First-principles data

| compound | space group | case | method | remark | result |
|---|---|---|---|---|---|
| (101) surface of α-cristobalite SiO2 with a single-silanol density of 4.9 nm⁻² | - | C atom (bonded to 3 H and C; one of 3 alike) of intact adsorbed AlEt3, surface coverage 0.61 nm⁻² | PBEsol ΔSCF on r2SCAN+rVV10 geometries | not checked against measurements | core-level C 1s binding-energy shift (relative to C bonded to 3 H and C in gaseous AlEt3) -0.95 eV |
| bare Rh(111) | - | C atom (bonded to 3 F and C; C-F 1.34 to 1.35 Å, C-C 1.52 Å) of intact adsorbed hexafluoroacetylacetone (enol), coverage 1.01 per nm² | r2SCAN ΔSCF on r2SCAN+rVV10 geometries | not checked against measurements | core-level C 1s binding-energy shift (relative to C bonded to 3 F and C in gaseous Hhfac, 1.32, 1.34, 1.35 and 1.54 Å from its heavy neighbours, after adding the adsorbate-free surface's work function) -2.53 eV; initial-state part of the C 1s shift (relative to C bonded to 3 F and C in gaseous Hhfac, 1.32, 1.34, 1.35 and 1.54 Å from its heavy neighbours, after adding the adsorbate-free surface's work function) -0.29 eV; final-state (screening) part of the C 1s shift (relative to C bonded to 3 F and C in gaseous Hhfac, 1.32, 1.34, 1.35 and 1.54 Å from its heavy neighbours, after adding the adsorbate-free surface's work function) -2.24 eV |
| Mo(110) slab with a p(2×1) array of O adatoms in threefold-coordinated hollows (½ monolayer) | - | C atom (bonded to 3 H and N; one of 2 alike) of intact adsorbed 1,3-dimethylimidazol-2-ylidene, surface coverage 0.89 nm⁻² | PBEsol ΔSCF on r2SCAN+rVV10 geometries | not checked against measurements | core-level C 1s binding-energy shift (relative to C bonded to 3 H and N in gaseous IMe, after adding the adsorbate-free surface's work function) -0.51 eV |
| hydroxylated α-Al2O3(0001) (15.3 bridging OH/nm²) | - | C atom (bonded to 3 H and Al; one of 2 alike) of intact adsorbed AlHMe2, surface coverage 0.73 nm⁻² | HSE06 ΔSCF on r2SCAN+rVV10 geometries | not checked against measurements | core-level C 1s binding-energy shift (relative to C bonded to 3 H and Al in gaseous AlHMe2) -2.06 eV |
| pristine copper (111) substrate | - | C atom (bonded to 3 C, and to Cu of the surface) of intact adsorbed benzaldehyde, surface coverage 1.14 nm⁻² | PBEsol ΔSCF on r2SCAN+rVV10 geometries | not checked against measurements | core-level C 1s binding-energy shift (relative to C bonded to 3 C in gaseous benzaldehyde, after adding the adsorbate-free surface's work function) -1.31 eV |
| Si(100)-(2×1), with one H on each dimer atom | - | C atom (in C3H6O2; bonded to 2 O and C, and to Si of the surface) of reacted EtCOOH (inserted into a surface Si-Si bond), coverage 0.85 per nm² | r2SCAN ΔSCF on r2SCAN+rVV10 geometries | not checked against measurements; other products may be lower | core-level C 1s binding-energy shift (relative to C bonded to 2 O and C in gaseous EtCOOH) -3.14 eV; initial-state part of the C 1s shift (relative to C bonded to 2 O and C in gaseous EtCOOH) -0.19 eV; final-state (screening) part of the C 1s shift (relative to C bonded to 2 O and C in gaseous EtCOOH) -2.95 eV |
| 4H-silicon carbide | P63mc | tantalum interstitial (Ta(i)), 4H polytype, charge -1, atom: C with 4 Si at 1.86 to 2.03 Å and 1 Ta at 2.37 Å, 2.4 Å from the defect | r2SCAN ΔSCF | such values missed their lab check | core-level C 1s binding-energy shift (relative to the same site in the perfect crystal) -0.10 eV; core-level C 1s binding-energy shift (relative to the mean over C's sites in the perfect crystal) -0.08 eV; initial-state part of the C 1s shift (relative to the same site in the perfect crystal) 0.17 eV; final-state (screening) part of the C 1s shift (relative to the same site in the perfect crystal) -0.27 eV |
| bare RuAl(110) | - | C atom (bonded to 3 H and C; one of 2 alike) of intact adsorbed tricarbonyl(2,3-dimethylbutadiene)ruthenium, coverage 1.00 per nm² | r2SCAN ΔSCF on r2SCAN+rVV10 geometries | not checked against measurements; at best metastable, as a reacted form is lower; the hole is probably overscreened in this small cell; a charge-transfer final state, so the main line may lie higher | core-level C 1s binding-energy shift (relative to C bonded to 3 H and C in gaseous Ru(dmbd)(CO)3, after adding the adsorbate-free surface's work function) -1.38 eV; final-state (screening) part of the C 1s shift (relative to C bonded to 3 H and C in gaseous Ru(dmbd)(CO)3, after adding the adsorbate-free surface's work function) -1.45 eV |
| (2×2)-O_hcp/Ru(0001) at θ_O = 0.25 | - | C atom (bonded to 2 H, and to 3 Ru of the surface) of intact adsorbed CH2, surface coverage 0.99 nm⁻² | RPBE ΔSCF on r2SCAN+rVV10 geometries | not checked against measurements | core-level C 1s binding-energy shift (relative to C bonded to 4 H in gaseous CH4, after adding the adsorbate-free surface's work function) -2.24 eV |
| bare CoSi2(111), ending in a Si-Co-Si trilayer | - | C atom (bonded to O and 2 C, and to Co of the surface) of intact adsorbed acetylacetone (enol), coverage 0.91 per nm² | PBEsol ΔSCF on r2SCAN+rVV10 geometries | not checked against measurements | core-level C 1s binding-energy shift (relative to C bonded to O and 2 C in gaseous Hacac, 1.25, 1.43 and 1.50 Å from its heavy neighbours, after adding the adsorbate-free surface's work function) -2.11 eV |
| Ir(111)-(2×2) with 0.25 ML of O in fcc sites | - | C atom (in C3H5O; bonded to O and C, and to O of the surface) of reacted EtCOOH (split into C3H5O (on Ir and O) and OH (on Ir)), surface coverage 0.98 nm⁻² | r2SCAN ΔSCF on r2SCAN+rVV10 geometries | not checked against measurements; other products may be lower | core-level C 1s binding-energy shift (relative to C bonded to 2 O and C in gaseous EtCOOH, after adding the adsorbate-free surface's work function) -2.30 eV; initial-state part of the C 1s shift (relative to C bonded to 2 O and C in gaseous EtCOOH, after adding the adsorbate-free surface's work function) 1.11 eV; final-state (screening) part of the C 1s shift (relative to C bonded to 2 O and C in gaseous EtCOOH, after adding the adsorbate-free surface's work function) -3.41 eV |
| bare (010) surface of NiSi (space group Pnma, b < a and b < c) | - | C atom (bonded to 2 C and O, and to Ni of the surface) of intact adsorbed hexafluoroacetylacetone (enol), surface coverage 0.89 nm⁻² | r2SCAN ΔSCF on r2SCAN+rVV10 geometries | not checked against measurements; the thin slab distorts; the surface is metastable, as it has a lower form | core-level C 1s binding-energy shift (relative to C bonded to O and 2 C in gaseous Hhfac, 1.23, 1.43 and 1.54 Å from its heavy neighbours, after adding the adsorbate-free surface's work function) -3.55 eV; initial-state part of the C 1s shift (relative to C bonded to O and 2 C in gaseous Hhfac, 1.23, 1.43 and 1.54 Å from its heavy neighbours, after adding the adsorbate-free surface's work function) -0.46 eV; final-state (screening) part of the C 1s shift (relative to C bonded to O and 2 C in gaseous Hhfac, 1.23, 1.43 and 1.54 Å from its heavy neighbours, after adding the adsorbate-free surface's work function) -3.09 eV |
| pristine aluminum (111) substrate | - | C atom (in C2H6N; bonded to 3 H and N; one of 2 alike) of the adsorbed product of the step SiMe3* → SiMe2* + Me* (earlier: SiMe3(NMe2) dissociates at its bond to NMe2), surface coverage 0.91 nm⁻² | r2SCAN ΔSCF on r2SCAN+rVV10 geometries | not checked against measurements; the product may have lower forms | core-level C 1s binding-energy shift (relative to C bonded to 3 H and N in gaseous SiMe3(NMe2), after adding the adsorbate-free surface's work function) -1.31 eV; initial-state part of the C 1s shift (relative to C bonded to 3 H and N in gaseous SiMe3(NMe2), after adding the adsorbate-free surface's work function) 0.88 eV; final-state (screening) part of the C 1s shift (relative to C bonded to 3 H and N in gaseous SiMe3(NMe2), after adding the adsorbate-free surface's work function) -2.19 eV |
| zinc-blende ZnS(110), with one H2S for each top Zn, a third of them split into SH and H | - | C atom (in C3H9Si; bonded to 3 H and Si; one of 3 alike) of the adsorbed product of the step S-H* + SiMe3(NMe2) → S-SiMe3* + HNMe2, surface coverage 0.82 nm⁻² | HSE06 ΔSCF on r2SCAN+rVV10 geometries | not checked against measurements; the surface is metastable, as it has a lower form; the product may have lower forms | core-level C 1s binding-energy shift (relative to C bonded to 3 H and Si in gaseous SiMe3(NMe2)) -0.51 eV |
| bare Co(0001) | - | C atom (in C2H6Si; bonded to 3 H and Si; one of 2 alike) of the adsorbed product of the step SiMe3* → SiMe2* + Me* (earlier: SiMe3(NMe2) dissociates at its bond to NMe2), coverage 1.19 per nm² | PBEsol ΔSCF on r2SCAN+rVV10 geometries | not checked against measurements; the product may have lower forms | core-level C 1s binding-energy shift (relative to C bonded to 3 H and Si in gaseous SiMe3(NMe2), after adding the adsorbate-free surface's work function) -0.82 eV |
| nitrided SiO2 film on the polar 4H-SiC surfaces | - | C atom (bonded to 1 H at 1.09 Å and 3 Si at 2.00 to 2.02 Å; 3.0 Å from the defect's centre; 0.5 Å into the amorphous SiO2 from the interface at the Si face (0001) of 4H-SiC) at an O vacancy (charge 0; 2.0 Å into the amorphous SiO2 from the interface at the Si face (0001) of 4H-SiC) in a stack | HSE06 ΔSCF | atoms' shifts narrowly missed their lab check; one small model of the interface; includes this model's interface dipole | core-level C 1s binding-energy shift (relative to the mean line inside the 4H-SiC without the defect) 0.62 eV |
| bare NiAl(110) surface | - | C atom (bonded to 3 H and C; one of 3 alike) of intact adsorbed tBuNH2, surface coverage 1.08 nm⁻² | RPBE ΔSCF on r2SCAN+rVV10 geometries | not checked against measurements; the hole is probably overscreened in this small cell | core-level C 1s binding-energy shift (relative to C bonded to 3 H and C in gaseous tBuNH2, after adding the adsorbate-free surface's work function) -0.54 eV |
| hydroxylated m-HfO2(-111) slab with 2.3 singly coordinated and 2.3 bridge-bonded OH groups per nm² of surface | - | C atom (bonded to 3 H and Ga; C-Ga 1.99 Å; one of 2 alike) of intact adsorbed GaMe3, surface coverage 0.76 nm⁻² | HSE06 ΔSCF on r2SCAN+rVV10 geometries | not checked against measurements | core-level C 1s binding-energy shift (relative to C bonded to 3 H and Ga in gaseous GaMe3) -1.23 eV |
| hydroxylated (0001) slab of wurtzite ZnO (bridging OH: 5.6 nm⁻²) | - | C atom (in C5H7O2; bonded to H and 2 C) of reacted acetylacetone (enol) (split into C5H7O2 (on Zn) and H (on O)), surface coverage 0.92 nm⁻² | PBEsol ΔSCF on r2SCAN+rVV10 geometries | not checked against measurements; the slab has an unscreened polarization field; other products may be lower | core-level C 1s binding-energy shift (relative to C bonded to H and 2 C in gaseous Hacac) -2.35 eV |
| β-Si3N4(0001) with 6.0 F and 6.0 NH per nm² | - | C atom (in CH3; bonded to 3 H, and to Si of the surface) of reacted AlMe3 (split into C2H6AlF (with F from the slab, with no bond to the surface) and CH3 (on Si)), coverage 0.67 per nm² | HSE06 ΔSCF on r2SCAN+rVV10 geometries | not checked against measurements; other products may be lower | core-level C 1s binding-energy shift (relative to C bonded to 3 H and Al in gaseous AlMe3) 0.39 eV |
| pristine tungsten (110) substrate | - | C atom (in C3H9Si; bonded to 3 H and Si, and to W of the surface; one of 2 alike) of reacted SiMe3Cl (split into C3H9Si (on W) and Cl (on W)), surface coverage 0.88 nm⁻² | r2SCAN ΔSCF on r2SCAN+rVV10 geometries | not checked against measurements; other products may be lower | core-level C 1s binding-energy shift (relative to C bonded to 3 H and Si in gaseous SiMe3Cl, after adding the adsorbate-free surface's work function) -1.36 eV; initial-state part of the C 1s shift (relative to C bonded to 3 H and Si in gaseous SiMe3Cl, after adding the adsorbate-free surface's work function) 1.51 eV; final-state (screening) part of the C 1s shift (relative to C bonded to 3 H and Si in gaseous SiMe3Cl, after adding the adsorbate-free surface's work function) -2.87 eV |
| hydroxylated h-La2O3(0001) with 10.0 OH nm⁻² | - | C atom (in C6H18HfN3; bonded to 3 H and N; one of 6 alike) of the adsorbed product of the step O-H* + Hf(NMe2)4 → O-Hf(NMe2)3* + HNMe2, surface coverage 0.83 nm⁻² | r2SCAN ΔSCF on r2SCAN+rVV10 geometries | not checked against measurements; one of several forms of this termination; the surface is metastable, as it has a lower form; the product may have lower forms; a little less sure, as it converged slowly | core-level C 1s binding-energy shift (relative to C bonded to 3 H and N in gaseous Hf(NMe2)4) -2.05 eV; final-state (screening) part of the C 1s shift (relative to C bonded to 3 H and N in gaseous Hf(NMe2)4) -0.98 eV |
| Si0.5Ge0.5(100) with Si–OH and Ge–H on every dimer, alternating sides along the dimer row | - | C atom (in C2H4O2; bonded to 3 H and C) of reacted acetic acid (inserted into a surface Ge-Si bond), surface coverage 0.82 nm⁻² | r2SCAN ΔSCF on r2SCAN+rVV10 geometries | not checked against measurements; one random arrangement of the alloy; other products may be lower | core-level C 1s binding-energy shift (relative to C bonded to 3 H and C in gaseous AcOH) -2.18 eV; initial-state part of the C 1s shift (relative to C bonded to 3 H and C in gaseous AcOH) -0.33 eV; final-state (screening) part of the C 1s shift (relative to C bonded to 3 H and C in gaseous AcOH) -1.85 eV |
| clean amorphous InGaZnO4 surface | - | C atom (bonded to 3 H and Ga; C-Ga 1.95 Å) of intact adsorbed GaMe3, surface coverage 0.86 nm⁻² | r2SCAN ΔSCF on r2SCAN+rVV10 geometries | not checked against measurements; one small patch, and a learned potential made the glass; at best metastable, as a reacted form is lower | core-level C 1s binding-energy shift (relative to C bonded to 3 H and Ga in gaseous GaMe3) -0.49 eV; initial-state part of the C 1s shift (relative to C bonded to 3 H and Ga in gaseous GaMe3) 0.51 eV; final-state (screening) part of the C 1s shift (relative to C bonded to 3 H and Ga in gaseous GaMe3) -1.00 eV |